1. BaLaIn (P4/nmm): r2SCAN formation enthalpy -0.46 eV per atom